Computed values

We ran r2SCAN on HSE06 geometries on Pd on Si's site in beta-Si3N4 (space group P63/m) (charge -2, spin 1, about Cs symmetry, nucleus: N with 2 Si at 1.62 to 1.64 Å and 1 Pd at 2.03 Å, 2.03 Å from the atom with the most spin, mean of 2 alike) and found that its ¹⁴N nuclear quadrupole coupling constant is -1.28 MHz and its net spin within the atom's Voronoi cell is 0.109 electrons.
When a defect pair of a N-on-B antisite and the B vacancy (N_B–V_B) in hexagonal BN (at the measured lattice, charge +1, spin 1, about C2v symmetry, nucleus: N with 3 B at 1.42 to 1.44 Å, 2.91 Å from the atom with the most spin, mean of 2 alike) is calculated with r2SCAN on HSE06 geometries, the ¹⁴N nuclear quadrupole coupling constant is -0.18 MHz and the net spin within the atom's Voronoi cell is 0.026 electrons.
When a defect pair of a Li substitutional on Al and a Li substitutional on Al (Li_Al–Li_Al) in wurtzite AlN (space group P63mc) (charge -1, spin 1/2, about C1 symmetry, nucleus: N with 4 Al at 1.89 to 1.90 Å, 2.83 Å from the atom with the most spin) is calculated with r2SCAN on HSE06 geometries (remark: the ground state is unsure), the ¹⁴N nuclear quadrupole coupling constant is 0.14 MHz and the net spin within the atom's Voronoi cell is 0.029 electrons.
We ran r2SCAN on HSE06 geometries on a defect pair of a Mn substitutional on Ga and a P substitutional on N (Mn_Ga–P_N) in hexagonal GaN (charge 0, spin 2, about C3v symmetry, nucleus: N with 3 Ga at 1.92 to 1.94 Å and 1 Mn at 1.99 Å, 1.99 Å from the atom with the most spin, mean of 3 alike) and found that its ¹⁴N nuclear quadrupole coupling constant is -1.12 MHz and its net spin within the atom's Voronoi cell is 0.066 electrons.